Simulation summary

1. (201)-oriented Hf₃Ge surface (space group P4₂/n): r2SCAN work function 3.65 eV
2. Hf5Sn2 (space group P-3m1), (0001) surface: r2SCAN work function 3.46 eV